Simulation summary

hafnium titanate [I-4m2, no. 119], -1% uniaxial strain along [001]
functional: PET-OMAD-S (machine-learned potential)
softest optical mode frequency at q = 0 (negative if unstable): -103.0 cm⁻¹